DFT results

Task: estimate the DFT (r2SCAN) result for Al at the coincidence interface of Ru(0001) with O-terminated α-quartz SiO2(0001) (most stable site, one solute atom per 0.82 nm², matched at 13:4 surface cells, rotated by 13.9°, SiO2 strained by -0.9% and -0.9%) (remark: an idealized interface, with no sites tried inside the SiO2).
Answer: distance from the Al solute to the nearest O atom 1.75 Å, Bader charge of the Al solute 2.51 e and Voronoi volume VV of solute Al 10.3 Å³